Task: estimate the PBE result for HgZnS2 in P3m1 (-1% biaxial strain in the (11-20) plane).
Answer: hole conductivity effective mass (directional harmonic mean) 0.217 m_e

Task: estimate the PET-OMat-S (machine-learned potential) result for Co9Ni2Pt in #123 (+1.5% biaxial strain parallel to (001)).
Answer: E(ε) − E(0) 3.398 meV atom⁻¹ and average in-plane normal stress (+ tensile, − compressive) 3.107 GPa